First-principles data

| crystal | space group | method | cell volume per atom [Å³ per atom] |
|---|---|---|---|
| SrMgAg | Pnma | r2SCAN | 27.8 |